Formula; Space group; System; Method; Calculated E_g [eV]; experiment
6H-SiC; P63mc; +1.6% biaxial strain in the (11-20) plane; HSE06@PBE; 2.79; unstrained SiC (6H, P63mc): band gap = 3.0 eV (300 K)